Calculated properties

monoclinic ScCu2InO4 [C2/m], +2% uniaxial strain along [001] by DFT (PBEsol) (remark: doubtful) => harmonic average of the effective mass of holes over crystal directions 3.682 m0
cubic CaTi2GeO6 [Fm-3m], at 9 GPa by DFT-LDA (remark: doubtful) => harmonic average of the effective mass of holes over crystal directions 1.224 m0
TiSiO4 [R-3m], at 4 GPa by DFT (PBE) => harmonic average of the effective mass of holes over crystal directions 1.129 m0
monoclinic Ga3Al3As5Sb [Cm], +2% biaxial strain in the (001) plane by mBJ => harmonic average of the effective mass of holes over crystal directions 0.235 m0
monoclinic Na2H2OSe [Pm], at 12 GPa by PBE+D3(BJ) => harmonic average of the effective mass of holes over crystal directions 0.694 m0
trigonal MgZn7S6Se2 [P3m1], +3% biaxial strain in the (0001) plane, other dimensions held by DFT (PBEsol) => harmonic average of the effective mass of holes over crystal directions 0.393 m0, strain energy per atom 17.64 meV per atom, average in-plane stress (σ_xx + σ_yy)/2 (tensile > 0) 4.492 GPa
InAl3O6 [R3] by WC => harmonic average of the effective mass of holes over crystal directions 2.058 m0
monoclinic CsRbZrBr3I3 [C2] by DFT (PBEsol) => harmonic average of the effective mass of holes over crystal directions 0.846 m0
rhombohedral GeSb2SeTe3 [R3m] by vdW-DF (remark: doubtful: the gap is so narrow that the bands may be inverted) => harmonic average of the effective mass of holes over crystal directions 0.255 m0
hafnon (hafnium silicate), +3.6% uniaxial strain along [100] by DFT (PBE) (remark: doubtful) => harmonic average of the effective mass of holes over crystal directions 2.381 m0
rhombohedral Li2HfWO6 [R3] by PW91 => harmonic average of the effective mass of holes over crystal directions 2.323 m0
BiSbTe3, 2D sheet, -3% biaxial strain in its plane by PBE+D3 => harmonic average of the effective mass of holes over crystal directions 0.248 m0, strain energy per atom 15.49 meV per atom, avg. in-plane σ_2D (tension > 0) -2.656 N/m